HSE06+D3 run on YCuTe2 in #156 finished: volume per atom = 26.8 Å³/atom
r²SCAN+rVV10 run on CuCdAsSe4 in #82 finished: ρ = 5.54 g/cm^3, energy relative to competing phases = 66 meV per atom, cohesive energy = 3.01 eV/atom